Simulation summary

GGA-PBEsol run on CrB-type NiB (001), 7.4 Å film finished: nearest-neighbor distance averaged over all atoms = 1.926 Å, film thickness measured between the outermost atomic centers = 5.843 Å, shortest interatomic distance = 1.785 Å
GGA-PBEsol run on BP, thin film exposing the (10-10) face, about 8 Å thick, with In for the outermost B finished: nearest-neighbor distance averaged over all atoms = 2.063 Å, out-of-plane distance between the outermost atoms = 8.635 Å, nearest-neighbour separation between a substitutional atom and the host film = 2.672 Å
PBE+D3(BJ) run on MoSSe [P63mc], sheet, 4 layers finished: nearest-neighbor distance averaged over all atoms = 2.445 Å, out-of-plane distance between the outermost atoms = 21.89 Å, average layer-to-layer distance = 6.214 Å
GGA-PBEsol run on CsTlClI (110) [P4mm, #99], 6.8 Å film finished: nearest-neighbor distance averaged over all atoms = 3.071 Å, film thickness measured between the outermost atomic centers = 3.442 Å, shortest interatomic distance = 2.853 Å
GGA-PBEsol run on CdAs (010) [Pbca, #61], 11.7 Å film finished: nearest-neighbor distance averaged over all atoms = 2.547 Å, film thickness measured between the outermost atomic centers = 9.474 Å, shortest interatomic distance = 2.453 Å
GGA-PBEsol run on KAgO2 (010) [P21/c, #14], 3.7 Å film finished: nearest-neighbor distance averaged over all atoms = 2.119 Å, film thickness measured between the outermost atomic centers = 2.704 Å, shortest interatomic distance = 1.981 Å
GGA-PBE run on BaScGeSi [Amm2], (010) surface, 4.3 Å film finished: nearest-neighbor distance averaged over all atoms = 2.752 Å, film thickness measured between the outermost atomic centers = 5.057 Å, shortest interatomic distance = 2.491 Å
GGA-PBE run on α-quartz GeO2 [P3121], (0001) surface, 5.8 Å film finished: nearest-neighbor distance averaged over all atoms = 1.729 Å, film thickness measured between the outermost atomic centers = 5.110 Å, shortest interatomic distance = 1.662 Å
GGA-PBEsol run on hcp Sc (10-10), 11.4 Å film finished: nearest-neighbor distance averaged over all atoms = 3.109 Å, film thickness measured between the outermost atomic centers = 9.322 Å, shortest interatomic distance = 3.056 Å
GGA-PBE run on cubic PdSe2 (010), 9.4 Å film finished: nearest-neighbor distance averaged over all atoms = 2.474 Å, film thickness measured between the outermost atomic centers = 7.875 Å, shortest interatomic distance = 2.401 Å
GGA-PBEsol run on RhAuPb4 (100) [I422, #97], 13.9 Å film finished: nearest-neighbor distance averaged over all atoms = 2.838 Å, film thickness measured between the outermost atomic centers = 12.67 Å, shortest interatomic distance = 2.709 Å
GGA-PBE run on B1 InN (001), 11.8 Å film finished: nearest-neighbor distance averaged over all atoms = 2.336 Å, film thickness measured between the outermost atomic centers = 9.382 Å, shortest interatomic distance = 2.331 Å
GGA-PBEsol run on MoP2 (100) [C2/m, #12], 7.4 Å film finished: nearest-neighbor distance averaged over all atoms = 2.401 Å, film thickness measured between the outermost atomic centers = 5.565 Å, shortest interatomic distance = 2.264 Å
GGA-PBEsol run on TaNbN2 [Imm2], (100) surface, 5.8 Å film finished: nearest-neighbor distance averaged over all atoms = 2.062 Å, film thickness measured between the outermost atomic centers = 4.132 Å, shortest interatomic distance = 1.980 Å
GGA-PBE run on Cu (111) [Fm-3m, #225], 8.4 Å film finished: nearest-neighbor distance averaged over all atoms = 2.547 Å, film thickness measured between the outermost atomic centers = 6.216 Å, shortest interatomic distance = 2.547 Å
LDA run on ordered Hf0.5Ti0.5O2 (100) [I-4m2, #119], 5.8 Å film finished: nearest-neighbor distance averaged over all atoms = 1.876 Å, film thickness measured between the outermost atomic centers = 4.756 Å, shortest interatomic distance = 1.734 Å
r²SCAN run on ordered Sc0.5In0.5N (010) [C2/m, #12], 8.1 Å film finished: nearest-neighbor distance averaged over all atoms = 2.169 Å, film thickness measured between the outermost atomic centers = 6.483 Å, shortest interatomic distance = 2.041 Å
GGA-PBEsol run on PbFBr [P4/nmm], (100) surface, 8.3 Å film finished: nearest-neighbor distance averaged over all atoms = 2.535 Å, film thickness measured between the outermost atomic centers = 6.603 Å, shortest interatomic distance = 2.258 Å
PBE+D3(BJ) run on HfPtSe2Te2 [Pm], sheet, 1 layer finished: nearest-neighbor distance averaged over all atoms = 2.623 Å, out-of-plane distance between the outermost atoms = 3.675 Å, a = 3.786 Å, lattice constant b = 6.271 Å
GGA-PBEsol run on GaAlNP [P3m1], (11-20) surface, 6.9 Å film finished: nearest-neighbor distance averaged over all atoms = 1.980 Å, film thickness measured between the outermost atomic centers = 6.384 Å, shortest interatomic distance = 1.825 Å
GGA-PBE run on Heusler MnNi2Ge (110), 4.1 Å film finished: nearest-neighbor distance averaged over all atoms = 2.461 Å, film thickness measured between the outermost atomic centers = 2.513 Å, shortest interatomic distance = 2.453 Å
GGA-PBEsol run on Au, thin film exposing the (110) face, about 9 Å thick, with Ag for the outermost Au (remark: doubtful) finished: nearest-neighbor distance averaged over all atoms = 2.805 Å, out-of-plane distance between the outermost atoms = 7.005 Å
GGA-PBEsol run on HfMoSi (001) [Pnma, #62], 8.1 Å film finished: nearest-neighbor distance averaged over all atoms = 2.564 Å, film thickness measured between the outermost atomic centers = 6.446 Å, shortest interatomic distance = 2.482 Å
LDA run on ordered NiGe0.5Si0.5 (010) [P21/m, #11], 10.1 Å film finished: nearest-neighbor distance averaged over all atoms = 2.250 Å, film thickness measured between the outermost atomic centers = 8.598 Å, shortest interatomic distance = 2.205 Å